| crystal | space group | functional | splitting of the top two valence bands [eV] |
|---|---|---|---|
| Ag2Br6HgPb | R3, rhombohedral | r²SCAN+rVV10 | 0.00 |
| Bi3CeRb3S8 | R-3m, rhombohedral | r²SCAN+rVV10 | 0.00 |
| NaO6VW | Cm, monoclinic | DFT-r2SCAN | 0.06 |
| AgBa2FO2 | R-3m, rhombohedral | DFT-r2SCAN | 0.01 |
| Cl7Ga3Hf | Cm, monoclinic | r²SCAN+rVV10 | 0.40 |
| AlBaGaS4 | P4/nbm, tetragonal | r²SCAN+rVV10 | 0.00 |
| ordered Na0.25Li0.75PaO3 | Im-3, cubic | DFT-r2SCAN | 0.00 |
| cubic antiperovskite BrORb3 | - | r²SCAN+rVV10 | 0.00 |